Computed values

compound & space group & method & calculated band gap [eV] \\
\hline
O28 Rh1 Si8 Ti7 & C2 & r²SCAN+U & 1.2 \\